{"compound": "film of SrF2(111) (Fm-3m) on Rh(111) (Fm-3m)", "method": "r2SCAN+rVV10", "remark": "an idealized interface; this method failed its lab check", "static (relaxed-ion) inverse interfacial capacitance [m²/F]": -1.9, "additional equivalent oxide thickness (EOT) including ionic relaxation [Å]": -0.6}